Task: estimate the r²SCAN + SOC result for Li3YSe3 [R-3].
Answer: VB split-off energy 0.40 eV, SOC-induced valence-band spin splitting 0.00 meV, valence-band spin-splitting strength αv 0.00 eV Å, spin-splitting energy ΔE (CB) 0.00 meV and linear spin-splitting coefficient of the conduction band 0.00 eV Å

Task: estimate the r2SCAN meta-GGA result for CrRuP [Pnma].
Answer: B/G 1.70, longitudinal wave velocity 6.65 km/s, transverse acoustic velocity 3.82 km/s, average acoustic velocity 4.24 km/s, θ_Debye 532 K and glass limit of κ_lat 1.4 W/(m K)

Q: What does r2SCAN meta-GGA give for CaAu2Al [Pnma]?
A: The first-neighbor distance r(Au–Al) is 2.59 angstrom and the first-neighbor distance r(Ca–Au) is 3.09 angstrom.

Q: What does r2SCAN meta-GGA give for Y3Rh2Si3 [Cmcm]?
A: The mean Y Bader volume is 15.5 Å3, the mean Rh Bader volume is 22.1 Å3 and the mean Si Bader volume is 20.7 Å3.